| Formula | System | Method | Remark | EA [eV] |
|---|---|---|---|---|
| SnGaSbTe4 | 2D form | DFT (PBE) | doubtful | 4.68 |
| HfSeO | 2D form | HSE06@PBE | doubtful | 1.96 |
| SbVC2 | 2D form, biaxial in-plane strain ε = -1.2% | r2SCAN meta-GGA | doubtful | 5.44 |
| GeSb2SeTe3 | sheet | optB88-vdW | doubtful | 4.22 |
| HfZrS4 | sheet, +6% biaxial strain in its plane | DFT (PBEsol) | - | 5.03 |
| Bi2Se3 | 2D form | DFT (PBE) | - | 5.12 |
| GeSe | 2D form | DFT (PBEsol) | - | 3.42 |
| MoS2 | 2D form | HSE06@PBE | - | 3.71 |
| Sn4S5Se3 | 2D form, biaxial in-plane strain ε = +2.4% | PBEsol+D3 | doubtful | 5.36 |
| In4SSe2Te3 | 2D form | DFT (PBE) | doubtful | 4.23 |
| ZrNCl | 2D form, biaxial in-plane strain ε = +2.4% | DFT (PBEsol) | - | 5.03 |
| W2TeSe3 | 2D form | DFT (PBEsol) | doubtful | 3.74 |